1. Sc$_2$CrFeB$_4$ (Pmmn): PBE total magnetic moment per atom 0.00 μB/atom
2. Mn$_3$NiN (Pm-3m): LDA (VWN) total magnetic moment per atom 0.00 μB/atom
3. CuFeP$_2$O$_7$ (C2): PBEsol total magnetic moment per atom 0.45 μB/atom
4. bcc Ni: PBE total magnetic moment per atom 0.54 μB/atom [observed: Ni (bcc, Im-3m): saturation moment per atom = 0.52 μB (film under 3.5 nm thick on GaAs(001))]
5. CoAgRu2 (P6/mmm): PBE total magnetic moment per atom 1.16 μB/atom
6. GdCuPb (P6$_3$/mmc): PBE total magnetic moment per atom 2.36 μB/atom
7. Li7VSn (Cmmm): PBE total magnetic moment per atom 0.00 μB/atom
8. Sn$_2$V$_2$Te$_5$ (P-3m1), on the lattice of Ge2V2Te5: rVV10 total magnetic moment per atom 0.47 μB/atom
9. ordered MnS$_{0.5}$Se$_{0.5}$ (R-3m), +4.5% biaxial strain in the (0001) plane, other dimensions held: PBE total magnetic moment per atom 0.00 μB/atom
10. rutile FeF$_2$ (P4$_2$/mnm): PBEsol+U total magnetic moment per atom 0.00 μB/atom [observed: FeF2 (amorphous): saturation moment per atom = 1.3 μB (film, approximate; saturated at high field, below 21 K, magnetization)]
11. FeIrMn$_2$ (Fm-3m), +0.5% uniaxial strain along [001]: MS2 total magnetic moment per atom 1.76 μB/atom
12. LaMnCo (Imma), +3% biaxial strain in the (001) plane, other dimensions held: PBE total magnetic moment per atom 1.14 μB/atom